Computed values

compound, system, functional, remark, ⁶⁷Zn quadrupolar coupling constant C_Q [MHz]
low-density amorphous structure of InGaZnO₄ at 5.24 grams per cubic centimetre, "Zn atom (bonded to 4 O; 3.36 Å from the defect) at an O vacancy (charge +2; the missing O was bonded to 1 Ga and 2 Zn; nearest metals Zn at 2.1 Å, Zn at 3.1 Å, Zn at 3.3 Å, Zn at 3.4 Å and In at 3.4 Å)", LAK on r2SCAN geometries, "such values missed their lab check; a learned potential made the glass; includes a lasting rearrangement of the glass; the sign means little, as η is near 1", 25.5